Crystal; System; Functional; Remark; Saddle-point distance R(Zr···N) of the bond broken in the reaction [Å]
hydroxylated α-Al2O3(0001), with 15.3 bridging OH per nm²; "reaction O-H* + (O)2Zr(C5H5)(NMe2)* → (O)3Zr(C5H5)* + HNMe2 (later ligand exchange; following O-H* + ZrCp(NMe2)3 → O-Zr(C5H5)(NMe2)2* + HNMe2 and then O-H* + O-Zr(C5H5)(NMe2)2* → (O)2Zr(C5H5)(NMe2)* + HNMe2; the grafted Zr is bonded to three O of the surface), 1.37 nm² cell"; r2SCAN+rVV10; "the proton has already passed before the step; the saddle may be that of another motion; the starting fragment isn't quite the equation's"; 3.73